Calculations on La4AgAl (P4/mmm) with revTPSS yield a density of states within about 0.4 eV of the Fermi level of 1.184 states/eV per atom.
With PET-MAD-S 1.6 (machine-learned potential), we obtain for Sc3Zn2Ga (P-3m1) a lowest optical phonon at the zone centre (negative if imaginary) of 84.22 cm⁻¹.